Simulation summary

Formula  Symmetry  Case  Functional  Formation energy [eV]
Ta₂CN  P6̄m2  neutral tantalum-site vacancy (V_Ta), 36-site supercell, all Δμ = 0 relative to the elemental phases  PET-OMat-S (machine-learned potential)  4.86